DFT results

Ge₃Si₂C [I4̄m2] by PBEsol → DOS within ~0.2 eV of EF 0.055 states/eV per atom, G_VRH 64.18 GPa, VRH Young's modulus 158.1 GPa, elastic tensor component C11 183.2 GPa, elastic tensor component C12 44.22 GPa, elastic tensor component C13 64.21 GPa
Pd₃AgAu₂O₆ [P2/m] by r²SCAN → DOS within ~0.4 eV of EF 0.260 states/eV per atom, frequency of the highest optical mode at Γ in the computed cell 596.2 cm⁻¹, alloy formation enthalpy from the Pmmm parent compounds PdAgO₂ and PdAuO₂ -24.89 meV/atom
LaZn₄In [Cmmm], keeping the LaCu₄In lattice by r²SCAN → DOS within ~0.2 eV of EF 0.244 states/eV per atom, Drude plasma energy ħω_p averaged over directions 4.257 eV, directionally averaged resistivity–mean free path product 20.97 10⁻¹⁶ Ω m²
CaGe₄O₉ [C2], (010) biaxial strain, ε∥ = +1%, ε⊥ = 0 by LDA → E_strain 2.327 meV/atom, direction-averaged in-plane stress σip (positive for tension) 3.135 GPa